First-principles data

Formula & Theory & Electron barrier height [eV] \\
\hline
junction with 3 atomic layers of AlP sandwiched between Rh and Si(110) & r2SCAN & 0.960 \\